Calculated properties

## monoclinic hafnium(IV) oxide (space group P2_1/c), Sn atom occupying a Hf lattice site paired with an O-site vacancy (SnHf–VO), O site, CN = 3 (Hf), d_avg = 2.08 Å, M = 0 μB (q = 0), 1 μB (q = -1)
HISS results
remark: such values missed their lab check
E_abs for electron photoemission to the conduction band from q = -1 (vertical): 2.28 eV